DFT results

Ag1 Cd1 Cu1 Ge1 Se2 Te2 [P1]
functional: PBEsol
E_f: -0.2 eV per atom

ordered CdSe0.5Te0.5 [P3m1]
functional: PBEsol
G_Hill: 13.91 GPa
aggregate Young's modulus Y (VRH): 37.86 GPa
C11: 64.88 GPa
C12: 38.07 GPa
C13: 31.97 GPa

Nb3 Ni1 Ru4 [I4/mmm]
functional: PBEsol
remark: without LO-TO splitting
ω_max(Γ): 263 1/cm

Ag5Te2Se [C2/c], +1.2% biaxial strain in the (001) plane
functional: r2SCAN
remark: doubtful: the average over energy may be far from the value at the Fermi level itself, and can even change the other way
electronic density of states near the Fermi level (within about 0.4 eV): 0.386 states/eV per atom

Hf2TiSSe5 [P3m1], +1.5% biaxial strain in the (0001) plane, other dimensions held
functional: HSE06+D3
calculated bandgap: 0.8 eV

C4 Hf1 Si2 Ti1 [P3m1]
functional: PET-OMat-S (machine-learned potential)
C44: 37.14 GPa
Poisson's ratio νH in the Hill approximation: 0.324
speed of sound (longitudinal, polycrystalline): 6.898 km s⁻¹
transverse sound velocity vt of the polycrystalline aggregate: 3.519 km s⁻¹
θD from elastic constants: 504.7 K

S1 Ti1 [P-6m2], at 4 GPa
functional: HSE06
electronic density of states near the Fermi level (within about 0.2 eV): 0.096 states/eV per atom

As2TeO6 [Aea2]
functional: HSE06
calculated minimum direct band gap: 1.945 eV
median ħω of optical transitions: 8.962 eV

Li1 N1 O1 Sn1 [Pmmn]
functional: PBEsol
electron effective mass: 0.24 m_e

In1 Ni2 [Cmcm]
functional: HSE06
remark: doubtful: it includes the strain energy of another functional's geometry
energy relative to the P63/mmc phase: -6.31 meV/atom

Mn1 Si1 [P2_13], on the lattice of WSi
functional: MACE-MPA-0 (machine-learned potential)
bulk modulus K: 28 GPa

Mn1 Ni2 O6 Ta1 [R3]
functional: AM05
calculated bandgap: 0.0 eV

GeSiO4 [I41md], +1.5% biaxial strain in the (001) plane
functional: r2SCAN
energy relative to the unstrained structure: 5.247 meV/atom
avg. in-plane stress (+ = tension): 6.298 GPa

Ag3 Cu1 Se2 [R32]
functional: HSE06
calculated minimum direct band gap: 0.868 eV

Ga2NAs [R3m], +0.8% biaxial strain in the (0001) plane
functional: PBEsol+SOC
electronic density of states near the Fermi level (within about 0.2 eV): 0.116 states/eV per atom

15R-SiC, +0.75% shear strain between [11-20] and [1-100]
functional: BLYP
directionally averaged hole effective mass (harmonic mean): 0.778 m_e
expt.: unstrained SiC (α, P63mc): hole mass = 1 m_e (weighted average)

Ge1 Si1 Te2 Y4 [Cmmm]
functional: SCAN
electronic density of states near the Fermi level (within about 0.2 eV): 0.216 states/eV per atom

Si1 Ta1 Zr1 [I4/mmm]
functional: PBEsol
E_f: -0.8 eV per atom

Ba1 In1 Sr1 Zn6 [P-3m1], P-3m1 order with 0% unlike pairs
functional: r2SCAN
crystal density: 6.135 g/cc
average nearest-neighbor distance ⟨dNN⟩: 2.789 angstrom
lattice parameter along the a axis: 6.045 angstrom
unit cell dimension c: 12.52 angstrom

CoNi3Pd2 [P3m1], on the lattice of CoNi3Cu2
functional: PBEsol
electronic density of states near the Fermi level (within about 0.2 eV): 1.218 states/eV per atom
near-EF spin polarization: -56.45 %
largest local magnetic moment (spin contribution): 1.618 Bohr magnetons

Co1 I2, 2D form, on the lattice of CdI2
functional: r2SCAN
net magnetic moment μ: 1.0 μB/atom

Au3 Sb1 [Pm-3m]
functional: PET-OMat-S (machine-learned potential)
speed of sound (longitudinal, polycrystalline): 2.897 km s⁻¹
transverse sound velocity vt of the polycrystalline aggregate: 1.035 km s⁻¹
θD from elastic constants: 129.0 K

LaZn2GeC [Cmcm], +1.6% biaxial strain in the (001) plane, other dimensions held
functional: LDA
electronic density of states near the Fermi level (within about 0.2 eV): 0.419 states/eV per atom

AgIn3As2S2 [P-4m2]
functional: BEEF-vdW
volume per atom: 28 Å³ per atom

Cl6 Cu1 Ni1 Tl2 [P-3m1]
functional: HSE06
net magnetic moment μ: 0.3 μB/atom

C20H18F2N2O4 [P-1], at 1 GPa
functional: HSE06+D3(BJ)
remark: doubtful: the cell isn't fully relaxed
calculated minimum direct band gap: 2.250 eV

As2 Au3 Y1 [C2/m]
functional: WC
remark: doubtful: it includes the strain energy of another functional's geometry
E_f: -0.3 eV per atom

Ca5Bi2O2 [P4/mmm], +3.6% biaxial strain in the (001) plane, other dimensions held
functional: HSE06
calculated bandgap: 1.6 eV

B2 V3 [P4/mbm], -1.6% biaxial strain in the (001) plane
functional: r2SCAN
electronic density of states near the Fermi level (within about 0.2 eV): 0.307 states/eV per atom
energy relative to the unstrained structure: 10.03 meV/atom
avg. in-plane stress (+ = tension): -10.51 GPa

Hf2Mn3Fe [R-3m], +2.25% biaxial strain in the (10-10) plane
functional: SevenNet-l3i5 (machine-learned potential)
energy relative to the unstrained structure: 7.832 meV/atom
avg. in-plane stress (+ = tension): 3.879 GPa

Hg8SeTe7 [R3m]
functional: PBEsol
volume per atom: 34 Å³ per atom

ordered NbSe0.5S0.5 [Pmm2], Pmm2 order with 50% unlike pairs
functional: r2SCAN
calculated bandgap: 0.0 eV